First-principles data

Formula, Space group, System, Functional, WF [eV]
AgYMg(10-10) surface, P-62m, slab thickness = 19.6 Å, r2SCAN, 3.21
TiSSe, -, "point defect As_S in a sheet, x_As = 8.33%", PBE, 5.64
Mo3W2Nb(010) surface, Amm2, slab thickness = 4.5 Å, PBE, 4.46
L10 AuCu, P4/mmm, "(110) surface, 6.1 Å film", WC, 5.11